{"formula": "Cu4Ge", "sg": "I4/m", "case": "interstitial Cu", "xc": "r2SCAN", "E_bind (single Cu interstitial) [eV]": -2.23, "effective volume of one added copper atom [Å^3]": 21.3, "change in total magnetic moment of the cell on adding one Cu atom [μ_B]": 0.00}